DFT results

Compound, Space group, Functional, Lowest q = 0 optical phonon frequency ν_opt (minus sign if imaginary) [cm⁻¹], Electron-phonon coupling constant λ, Electronic mean free path at T = 300 K [nm]
Au₂PdCuIn₂, C2, DFT (PBEsol), 33.04, 0.537, 6.702